Computed values

Task: estimate the r2SCAN meta-GGA result for orthorhombic TiRuSi (100) (Pnma, no. 62) (Ti-terminated, with Ru beneath).
Answer: perpendicular relaxation of the outermost titanium atoms away from the slab's central plane -0.45 Å

Q: What does r²SCAN with HSE06 band edges give for the S_F defect in rhombohedral AuOF (R3̄, no. 148)?
A: The spectral width of the emission at T = 300 K (h⁺ capture, initial q = -1) is 0.22 eV.

Task: estimate the r²SCAN+rVV10 result for trigonal BiPt₂Se₃ (P3̄m1, no. 164).
Answer: N(E_F) including spin-orbit coupling 0.35 per eV per atom

Task: estimate the r²SCAN+rVV10 result for cubic YbPo (110) (Fm3̄m, no. 225) (YbPo-terminated, with YbPo beneath).
Answer: perpendicular relaxation of the outermost ytterbium atoms away from the slab's central plane -0.22 Å and perpendicular relaxation of the outermost polonium atoms away from the slab's central plane 0.16 Å